Calculated properties

r2SCAN on r2SCAN+rVV10 geometries gives a surface Al atom (bonded to 3 O, and to S of the adsorbate; 1.7 Å below the adsorbate-free surface's top heavy atom) beside reacted atomic S (turned into HOS (with OH from the slab, on Al)) on a-Al₂O₃ (7.2 OH/nm²) (coverage 0.90 per nm²) (remark: one small patch, and a learned potential made the glass; the surface is metastable, as it has a lower form; other products may be lower) a ground-state partial charge on Al from Bader analysis of 2.43 e and a final-state partial charge on Al from Bader analysis, including the charge of the core hole of 2.68 e.